Calculated properties

am-InGaZnO$_4$, O atom (neighbours Ga at 1.81 Å (which has 4 O), In at 2.06 Å (6 O), In at 2.10 Å (5 O)), pristine structure from quench run 8, 1 eV line broadening, absolute energy scale set by the measured peak of ZnO
functional: LAK with a full core hole on r²SCAN geometries
remark: not checked against measurements; a learned potential made the glass
peak cross-section of the O K-edge absorption (1st of 3 peaks): 0.75 Mb
peak cross-section of the O K-edge absorption (2nd of 3 peaks): 0.84 Mb
peak cross-section of the O K-edge absorption (3rd of 3 peaks): 0.75 Mb